Computed values

We ran r2SCAN on Mg3Be4Te7 (P2_1) (anion: Te) and found that its energy of hydrolysis to H2Te is -1.84 eV per H₂O.
We ran r2SCAN+rVV10 on Li8PbHg4Sn3Te16 (P-4m2) (anion: Te) and found that its energy of hydrolysis to H2Te is 0.00 eV per H₂O.